First-principles data

HSEsol predicts that a 2D form of BiInSnTe4 (+3% uniaxial strain along the shortest lattice vector, other dimensions fixed) has a computed lowest direct bandgap of 1.446 eV, an energy relative to the unstrained structure of -2.206 meV/atom and a uniaxial membrane stress (negative in compression) of 0.917 N/m.